Calculated properties

harmonic transition-state theory on optB88-vdW//rev-vdW-DF2 run on step in which adsorbed Mo(CH₂CHCHCH₂) and adsorbed O react to give adsorbed Mo(CH₂CHCCH₂) and adsorbed OH on Mo(110) (remark: the same calculation in rev-vdW-DF2 missed its lab check on barriers) finished: log10 k_fwd (s⁻¹ per site, unit coverages) at 200 °C = -4.7, log10 k_fwd (s⁻¹ per site, unit coverages) at 300 °C = -1.5, log10 k_fwd (s⁻¹ per site, unit coverages) at 400 °C = 0.8
harmonic transition-state theory on r2SCAN+rVV10//rev-vdW-DF2 run on the reaction CCHCHCHC(C)CHC* → CCHC(C)CHCHCC* + H* on Ru(0001) precovered with 3.9 CO per nm², 1.02 nm² cell (remark: the same calculation in rev-vdW-DF2 missed its lab check on clean surfaces' barriers; the barrier may be too high, as the path starts above the reactants' lowest state) finished: log10 of the forward rate coefficient in s⁻¹ at 200 °C = -1.9, log10 of the forward rate coefficient in s⁻¹ at 300 °C = 0.9, log10 of the forward rate coefficient in s⁻¹ at 400 °C = 2.8, log10 of the reverse rate constant in s⁻¹ at 300 °C, per site at unit coverages = 3.5